DFT results

Formula, Case, Theory, "Hirshfeld spin population on the 2,2,2-trifluoroethoxo ligand"
gaseous HfCl3(OCH2CF3)⁻, "doublet, anion of: trichloro(2,2,2-trifluoroethoxo)hafnium", ωB97X-D3(BJ), 0.03